Computed values

According to DD-PBE0 on HSE06 geometries, the Hf interstitial in Si (charge 0, spin 1, about C3v symmetry, nucleus: Si with 4 Si at 2.31 to 2.36 Å, 4.83 Å from the atom with the most spin, mean of 3 alike) (remark: the ground state is unsure; sensitive to the k-mesh) has a net unpaired spin inside the atomic Voronoi polyhedron of 0.014 electrons.
According to HSE06 hybrid DFT, the O interstitial in 4H-SiC (4H polytype, charge -1, spin 1/2, about Cs symmetry, nucleus: Si with 4 C at 1.87 to 1.89 Å, 2.73 Å from the atom with the most spin, mean of 2 alike) (remark: this charge is never the stable one; probably depends on the cell's size) has a net unpaired spin inside the atomic Voronoi polyhedron of 0.055 electrons, a s-projected spin magnetization within the atom's PAW sphere of 0.002 electrons, an integrated p spin density inside the atomic PAW sphere of 0.004 electrons and an integrated d spin density inside the atomic PAW sphere of 0.011 electrons.
At the HSE06 hybrid DFT level, interstitial C in monoclinic HfO2 [P21/c] (charge -1, spin 1/2, about C1 symmetry, nucleus: Hf with 7 O at 2.05 to 2.24 Å, 4.79 Å from the atom with the most spin) (remark: this charge is never the stable one) shows a net unpaired spin inside the atomic Voronoi polyhedron of 0.004 electrons and an integrated d spin density inside the atomic PAW sphere of 0.003 electrons.
At the PBEsol on HSE06 geometries level, Zr replacing Si complexed with the H interstitial in alpha-quartz SiO₂ [#154] (charge 0, spin 1/2, about C1 symmetry, nucleus: Zr with 4 O at 1.93 to 2.19 Å, part of the defect and with the most spin) (remark: this charge is never the stable one) shows a net unpaired spin inside the atomic Voronoi polyhedron of 0.530 electrons.
At the DD-PBE0 on HSE06 geometries level, the H interstitial complexed with the O interstitial in zinc-blende SiGe (an ordered alloy, charge 0, spin 1/2, about Cs symmetry, nucleus: Si with 4 Ge at 2.38 to 2.40 Å, 2.38 Å from the atom with the most spin) (remark: this charge is never the stable one) shows a net unpaired spin inside the atomic Voronoi polyhedron of 0.055 electrons.
According to HSE06 hybrid DFT, a Ga-on-As antisite in GaAs (charge +1, spin 3/2, about Td symmetry, nucleus: Ga with 3 As at 2.44 Å and 1 Ga at 2.56 Å, 2.56 Å from the atom with the most spin, mean of 4 alike) (remark: the ground state is unsure) has a net unpaired spin inside the atomic Voronoi polyhedron of 0.208 electrons, a s-projected spin magnetization within the atom's PAW sphere of 0.014 electrons, an integrated p spin density inside the atomic PAW sphere of 0.146 electrons and an integrated d spin density inside the atomic PAW sphere of 0.021 electrons.
At the r2SCAN on HSE06 geometries level, Hg on Ga's site in InGaZnO4 [P2/m] (Ga and Zn ordered in rows, charge 0, spin 1/2, about Cs symmetry, nucleus: Hg with 5 O at 2.09 to 2.21 Å, part of the defect, 2.18 Å from the atom with the most spin) shows a net unpaired spin inside the atomic Voronoi polyhedron of 0.180 electrons.
According to r2SCAN on HSE06 geometries, F on O's site in monoclinic ZrO2 [P21/c] (charge 0, spin 1/2, on the O site with 3 Zr at a mean 2.09 Å, about C1 symmetry, nucleus: F with 3 Zr at 2.19 to 2.28 Å and 1 O at 2.49 Å, part of the defect, 2.22 Å from the atom with the most spin) has a net unpaired spin inside the atomic Voronoi polyhedron of 0.010 electrons.
According to HSE06 hybrid DFT, Y replacing Si in beta-Si₃N₄ [#176] (charge 0, spin 1/2, about Cs symmetry, nucleus: Si with 4 N at 1.70 to 1.73 Å, 1.73 Å from the atom with the most spin) has a net unpaired spin inside the atomic Voronoi polyhedron of 0.005 electrons, a s-projected spin magnetization within the atom's PAW sphere of -0.003 electrons, an integrated p spin density inside the atomic PAW sphere of -0.006 electrons and an integrated d spin density inside the atomic PAW sphere of 0.008 electrons.
At the PBEsol on HSE06 geometries level, a vacancy of O next to a vacancy of Sn in rutile SnO2 [P42/mnm] (charge -1, spin 1/2, about C1 symmetry, nucleus: Sn with 6 O at 2.06 to 2.09 Å, 3.58 Å from the atom with the most spin) shows a net unpaired spin inside the atomic Voronoi polyhedron of -0.001 electrons.
According to HSE06 hybrid DFT, Fe replacing Ti in rutile TiO₂ (charge +2, spin 2, about Cs symmetry, nucleus: Fe with 6 O at 1.76 to 1.91 Å, part of the defect and with the most spin) has a net unpaired spin inside the atomic Voronoi polyhedron of 2.540 electrons, a s-projected spin magnetization within the atom's PAW sphere of 0.008 electrons, an integrated p spin density inside the atomic PAW sphere of 0.015 electrons and an integrated d spin density inside the atomic PAW sphere of 2.492 electrons.
According to PBEsol on HSE06 geometries, a native P interstitial in GaP (charge 0, spin 1/2, about Cs symmetry, nucleus: Ga with 4 P at 2.24 to 2.40 Å, 2.24 Å from the atom with the most spin) has a net unpaired spin inside the atomic Voronoi polyhedron of 0.014 electrons.
At the r2SCAN on HSE06 geometries level, a vacancy of La next to a vacancy of O in hexagonal La2O3 [P-3m1] (charge -2, spin 1/2, on the O site with 4 La at a mean 2.39 Å, about Cs symmetry, nucleus: La with 7 O at 2.35 to 2.71 Å, 3.95 Å from the atom with the most spin, mean of 2 alike) shows a net unpaired spin inside the atomic Voronoi polyhedron of 0.002 electrons.
According to r2SCAN on HSE06 geometries, a vacancy of O next to a vacancy of O in cubic Y2O3 [Ia-3] (charge +1, spin 1/2, about C2 symmetry, nucleus: Y with 5 O at 2.18 to 2.30 Å, 3.62 Å from the atom with the most spin, mean of 2 alike) has a net unpaired spin inside the atomic Voronoi polyhedron of 0.137 electrons.
At the DD-PBE0 on HSE06 geometries level, a divacancy (V2) in Ge (at the measured lattice, charge -2, spin 1, about C2h symmetry, nucleus: Ge with 4 Ge at 2.45 to 2.49 Å, 4.41 Å from the atom with the most spin, mean of 2 alike) (remark: the ground state is unsure; probably depends on the cell's size) shows a net unpaired spin inside the atomic Voronoi polyhedron of 0.011 electrons.
At the HSE06 hybrid DFT level, interstitial O in HfZrO4 [Pc] (polar orthorhombic phase, Hf and Zr in alternate (001) planes, charge -1, spin 1/2, about C1 symmetry, nucleus: Hf with 8 O at 2.05 to 2.33 Å, 4.32 Å from the atom with the most spin) (remark: this charge is never the stable one) shows a net unpaired spin inside the atomic Voronoi polyhedron of 0.017 electrons, an integrated p spin density inside the atomic PAW sphere of 0.002 electrons and an integrated d spin density inside the atomic PAW sphere of 0.014 electrons.